DFT results

Within optB88-vdW//rev-vdW-DF2, the reaction MoCl5(g) + 5/2 Al(CH3)3(g) → Mo(s) + 5/2 Al(CH3)2Cl(g) + 5/2 CH3Cl(g) (remark: this method missed its lab check, putting depositions too far uphill) is found to have a ZPE-uncorrected reaction energy (electronic energies only) of -1.65 eV, a Gibbs free energy of reaction at 200 °C and 1 bar partial pressure of each gas of -2.41 eV, a Gibbs free energy of reaction at 300 °C and 1 bar partial pressure of each gas of -2.58 eV and a Gibbs free energy of reaction at 400 °C and 1 bar partial pressure of each gas of -2.73 eV.